First-principles data

Task: estimate the HSE result for In3GaAl2As2P4 in Cm.
Answer: mean bond length at the As site for 4-fold coordination 2.527 angstrom and mean bond length at the P site for 4-fold coordination 2.471 angstrom

Q: What does HSE give for monoclinic Al8AsP3Sb4 in C2?
A: The mean bond length at the As site for 4-fold coordination is 2.463 angstrom and the mean bond length at the P site for 4-fold coordination is 2.396 angstrom.

Q: What does r²SCAN give for monoclinic Mo3WP6As2 in Cm?
A: The mean bond length at the As site for 4-fold coordination is 2.495 angstrom.

Q: What does r²SCAN give for monoclinic AgSi2Bi2As in Cc?
A: The mean bond length at the As site for 4-fold coordination is 2.478 angstrom and the mean bond length at the Bi site for 4-fold coordination is 2.742 angstrom.

Q: What does r²SCAN give for monoclinic SnHg2GeAs2P2 in C2?
A: The mean bond length at the As site for 4-fold coordination is 2.591 angstrom and the mean bond length at the P site for 4-fold coordination is 2.510 angstrom.

Task: estimate the r²SCAN result for In6Al2N4AsP3 in Cm.
Answer: mean bond length at the As site for 4-fold coordination 2.601 angstrom and mean bond length at the P site for 4-fold coordination 2.502 angstrom

Q: What does GGA-PBEsol give for monoclinic In5NAsP2Sb in Pm?
A: The mean bond length at the As site for 4-fold coordination is 2.597 angstrom and the mean bond length at the P site for 4-fold coordination is 2.536 angstrom.

Task: estimate the r²SCAN result for orthorhombic Sc2AsPO8 in Amm2.
Answer: mean bond length at the As site for 4-fold coordination 1.691 angstrom

Task: estimate the HSE result for monoclinic Al3GaAs2Sb2 in Cm.
Answer: mean bond length at the As site for 4-fold coordination 2.513 angstrom

Q: What does r²SCAN give for monoclinic AlIn5As4Sb2 in Pm?
A: The mean bond length at the As site for 4-fold coordination is 2.653 angstrom.

Task: estimate the HSE result for arsenopyrite-type FeAsSe.
Answer: mean bond length at the As site for 4-fold coordination 2.413 angstrom

Q: What does r²SCAN give for monoclinic Mo2As3 in C2/m?
A: The mean bond length at the As site for 4-fold coordination is 2.549 angstrom.

Q: What does HSE give for Mg2Ge2PSb2As in C2?
A: The mean bond length at the As site for 4-fold coordination is 2.569 angstrom and the mean bond length at the Sb site for 4-fold coordination is 2.696 angstrom.

Q: What does r²SCAN give for monoclinic Mo3WP6SbAs in Cm?
A: The mean bond length at the As site for 4-fold coordination is 2.507 angstrom and the mean bond length at the Sb site for 4-fold coordination is 2.632 angstrom.

Task: estimate the GGA-PBEsol result for monoclinic Al4Ga6P8SbAs in Pm.
Answer: mean bond length at the As site for 4-fold coordination 2.419 angstrom and mean bond length at the Sb site for 4-fold coordination 2.545 angstrom

Q: What does HSE give for orthorhombic Ga6In2AsPSb6 in Imm2?
A: The mean bond length at the As site for 4-fold coordination is 2.571 angstrom.